Computed values

According to r2SCAN meta-GGA, dicalcium plumbide in Pnma, no. 62 has a one-dimensional r.m.s. amplitude of vibration of calcium atoms at 298 K of 0.130 Å and a one-dimensional r.m.s. amplitude of vibration of lead atoms at 298 K of 0.119 Å.
According to r2SCAN+rVV10, MoTeS in R3m, no. 160 has a one-dimensional r.m.s. amplitude of vibration of molybdenum atoms at 298 K of 0.071 Å, a one-dimensional r.m.s. amplitude of vibration of tellurium atoms at 298 K of 0.078 Å and a one-dimensional r.m.s. amplitude of vibration of sulfur atoms at 298 K of 0.080 Å.
At the r2SCAN meta-GGA level, RhZnF$_{6}$ in R-3, no. 148 shows a one-dimensional r.m.s. amplitude of vibration of zinc atoms at 298 K of 0.099 Å, a one-dimensional r.m.s. amplitude of vibration of rhodium atoms at 298 K of 0.081 Å and a one-dimensional r.m.s. amplitude of vibration of fluorine atoms at 298 K of 0.117 Å.
At the r2SCAN meta-GGA level, ScYTeO$_{6}$ in P-31c, no. 163 shows a one-dimensional r.m.s. amplitude of vibration of yttrium atoms at 298 K of 0.069 Å, a one-dimensional r.m.s. amplitude of vibration of scandium atoms at 298 K of 0.072 Å, a one-dimensional r.m.s. amplitude of vibration of tellurium atoms at 298 K of 0.056 Å and a one-dimensional r.m.s. amplitude of vibration of oxygen atoms at 298 K of 0.079 Å.
At the r2SCAN meta-GGA level, heidornite (Na$_{2}$Ca$_{3}$B$_{5}$O$_{18}$S$_{2}$H$_{2}$Cl) shows a one-dimensional r.m.s. amplitude of vibration of sodium atoms at 298 K of 0.141 Å, a one-dimensional r.m.s. amplitude of vibration of calcium atoms at 298 K of 0.091 Å, a one-dimensional r.m.s. amplitude of vibration of hydrogen atoms at 298 K of 0.165 Å, a one-dimensional r.m.s. amplitude of vibration of boron atoms at 298 K of 0.077 Å, a one-dimensional r.m.s. amplitude of vibration of sulfur atoms at 298 K of 0.084 Å and a one-dimensional r.m.s. amplitude of vibration of chlorine atoms at 298 K of 0.126 Å.
According to r2SCAN+rVV10, CuAu-ordered GaSb$_{0.5}$As$_{0.5}$ in P-4m2, no. 115 has a one-dimensional r.m.s. amplitude of vibration of gallium atoms at 298 K of 0.100 Å, a one-dimensional r.m.s. amplitude of vibration of antimony atoms at 298 K of 0.092 Å and a one-dimensional r.m.s. amplitude of vibration of arsenic atoms at 298 K of 0.091 Å.
At the r2SCAN+rVV10 level, orthorhombic antimony trisulfide shows a one-dimensional r.m.s. amplitude of vibration of antimony atoms at 298 K of 0.125 Å and a one-dimensional r.m.s. amplitude of vibration of sulfur atoms at 298 K of 0.115 Å.
At the r2SCAN meta-GGA level, MgSnTeO6 in P-31c shows a one-dimensional r.m.s. amplitude of vibration of magnesium atoms at 298 K of 0.069 Å, a one-dimensional r.m.s. amplitude of vibration of tin atoms at 298 K of 0.053 Å, a one-dimensional r.m.s. amplitude of vibration of tellurium atoms at 298 K of 0.048 Å and a one-dimensional r.m.s. amplitude of vibration of oxygen atoms at 298 K of 0.069 Å.
According to r2SCAN meta-GGA, silver copper sulfide in Cmcm, no. 63 has a one-dimensional r.m.s. amplitude of vibration of silver atoms at 298 K of 0.195 Å, a one-dimensional r.m.s. amplitude of vibration of copper atoms at 298 K of 0.145 Å and a one-dimensional r.m.s. amplitude of vibration of sulfur atoms at 298 K of 0.129 Å.
According to r2SCAN meta-GGA, VZrP in Pnma, no. 62 has a one-dimensional r.m.s. amplitude of vibration of zirconium atoms at 298 K of 0.055 Å, a one-dimensional r.m.s. amplitude of vibration of vanadium atoms at 298 K of 0.058 Å and a one-dimensional r.m.s. amplitude of vibration of phosphorus atoms at 298 K of 0.061 Å.
According to r2SCAN meta-GGA, Al$_{2}$Y$_{3}$ in P4$_{2}$/mnm, no. 136 has a one-dimensional r.m.s. amplitude of vibration of yttrium atoms at 298 K of 0.093 Å and a one-dimensional r.m.s. amplitude of vibration of aluminum atoms at 298 K of 0.096 Å.
At the r2SCAN+rVV10 level, CuAlSnSe4 in I-4 shows a one-dimensional r.m.s. amplitude of vibration of copper atoms at 298 K of 0.133 Å, a one-dimensional r.m.s. amplitude of vibration of aluminum atoms at 298 K of 0.103 Å, a one-dimensional r.m.s. amplitude of vibration of tin atoms at 298 K of 0.103 Å and a one-dimensional r.m.s. amplitude of vibration of selenium atoms at 298 K of 0.106 Å.
According to r2SCAN+rVV10, YCsSe$_{4}$ in P4/nbm, no. 125 has a one-dimensional r.m.s. amplitude of vibration of cesium atoms at 298 K of 0.152 Å, a one-dimensional r.m.s. amplitude of vibration of yttrium atoms at 298 K of 0.103 Å and a one-dimensional r.m.s. amplitude of vibration of selenium atoms at 298 K of 0.112 Å.
At the r2SCAN meta-GGA level, NdOCl in P4/nmm shows a one-dimensional r.m.s. amplitude of vibration of neodymium atoms at 298 K of 0.072 Å, a one-dimensional r.m.s. amplitude of vibration of oxygen atoms at 298 K of 0.080 Å and a one-dimensional r.m.s. amplitude of vibration of chlorine atoms at 298 K of 0.107 Å.
According to r2SCAN meta-GGA, NaGaO2 in Pna21 has a one-dimensional r.m.s. amplitude of vibration of sodium atoms at 298 K of 0.115 Å, a one-dimensional r.m.s. amplitude of vibration of gallium atoms at 298 K of 0.078 Å and a one-dimensional r.m.s. amplitude of vibration of oxygen atoms at 298 K of 0.098 Å.
At the r2SCAN meta-GGA level, BaLiBS$_{3}$ in P2$_{1}$/c, no. 14 shows a one-dimensional r.m.s. amplitude of vibration of lithium atoms at 298 K of 0.167 Å, a one-dimensional r.m.s. amplitude of vibration of barium atoms at 298 K of 0.118 Å, a one-dimensional r.m.s. amplitude of vibration of boron atoms at 298 K of 0.107 Å and a one-dimensional r.m.s. amplitude of vibration of sulfur atoms at 298 K of 0.123 Å.